We ran DFT-HSE06 on rhombohedral ZrCrCN (#160) (remark: not the ground state) and found that its bulk modulus K is 230 GPa.
When NaGeP (P3m1) is calculated with DFT-PBEsol, the average high-frequency dielectric constant is 10.85 and the polarization-averaged long-wavelength refractive index is 3.294.
When LaCo2Ge2 (I4/mmm) is calculated with DFT-PBEsol (remark: doubtful: it relaxed to a cell whose proportions differ from the given one's by over 8%), the DOS near EF (about ±0.4 eV) is 0.865 states/eV per atom.
When ZrTiCl6 (Fm-3m) is calculated with DFT-r2SCAN (remark: not the ground state), the magnetization M is 0.25 μB per atom.
When Hf2CuGe (P4/mmm) is calculated with MACE-MPA-0 (machine-learned potential) (remark: without LO-TO splitting), the highest-frequency Γ mode without LO–TO splitting is 203 1/cm.
When cubic tungsten selenide WSe₃ (#221) (+2.4% biaxial strain in the (001) plane) is calculated with SOGGA11, the avg. in-plane stress (+ = tension) is 3.761 GPa.
When orthorhombic TaLuN₂O (#46) is calculated with DFT-PBEsol (remark: without LO-TO splitting), the highest-frequency Γ mode without LO–TO splitting is 912 1/cm.
When rhombohedral cadmium zinc sulfide Cd₃Zn₄S₇ (#160) is calculated with DFT-r2SCAN, the D_calc is 4.448 g cm⁻³, the mean nearest-neighbor separation is 2.384 angstrom, the unit-cell parameter a is 3.940 angstrom, the length of lattice vector c is 68.56 angstrom and the average distance from the S site to its 4 nearest neighbors is 2.428 angstrom.
When monoclinic ZnCu₂SiS₂Te₂ (#5) (+0.75% biaxial strain in the (001) plane) is calculated with DD-r2SCANH, the calculated VBM–CBM gap is 1.84 eV.
When monoclinic Al₄Ga₂PNAs₄ (#8) is calculated with DFT-r2SCAN, the highest phonon frequency at q = 0 for the cell used in the calculation is 616.5 1/cm and the mixing energy relative to GaAl₂NAs₂ and GaAl₂PAs₂ in the Imm2 structure is 23.39 meV/atom.
When hexagonal scandium zirconium oxide Sc₂ZrO (#194) is calculated with DFT-HSE06 (remark: without LO-TO splitting), the highest-frequency Γ mode without LO–TO splitting is 354 1/cm.
We ran DFT-r2SCAN on cubic HfCo₃ intermetallic (#221) and found that its D_calc is 11.61 g cm⁻³, its mean nearest-neighbor separation is 2.619 angstrom, its unit-cell parameter a is 3.705 angstrom and its average distance from the Co site to its 12 nearest neighbors is 2.619 angstrom.